post-reactive complex for TiHBr<sub>3</sub> + AlH<sub>3</sub> → TiH<sub>2</sub>Br<sub>2</sub> + AlH<sub>2</sub>Br (ligand exchange, gas phase), calculated as a singlet by ωB97X-D3(BJ) => Al–Br distance (bond formed in the reaction) 2.25 Å, Mayer bond order (MBO) of the Al–Br bond created during the reaction 1.17